Computed values

With GGA-PBEsol, we obtain for Ni3Al (Pm-3m) (L12 structure, in tension along [100], other stresses relaxed) a separation of the neighboring nickel atoms pulled apart most under tensile loading to 0% strain of 2.490 Å, a separation of the neighboring nickel atoms pulled apart most under tensile loading to 1% strain of 2.498 Å, a separation of the neighboring nickel atoms pulled apart most under tensile loading to 2.5% strain of 2.510 Å, a separation of the neighboring nickel atoms pulled apart most under tensile loading to 5% strain of 2.533 Å, a separation of the neighboring nickel atoms pulled apart most under tensile loading to 7.5% strain of 2.557 Å and a separation of the neighboring nickel atoms pulled apart most under tensile loading to 10% strain of 2.582 Å.